According to PBE0-D3(BJ), the gas-phase reaction NbCl4 → NbCl3 + Cl has a r(Nb-Cl), leaving ligand, reactant geometry of 2.266 Å, a total bond order to the leaving ligand (Wiberg-Mayer analysis) of 1.05, a relaxed force constant of the dissociating bond of 267 N/m, a Σq_Bader over the atoms of the leaving ligand, reactant state of -0.53 e and a De to unrelaxed fragments of 437 kJ mol⁻¹.
At the PBE0-D3(BJ) level, the gas-phase reaction NbCl → Nb + Cl shows a r(Nb-Cl), leaving ligand, reactant geometry of 2.289 Å, a total bond order to the leaving ligand (Wiberg-Mayer analysis) of 1.06, a relaxed force constant of the dissociating bond of 229 N/m, a Σq_Bader over the atoms of the leaving ligand, reactant state of -0.63 e and a De to unrelaxed fragments of 436 kJ mol⁻¹.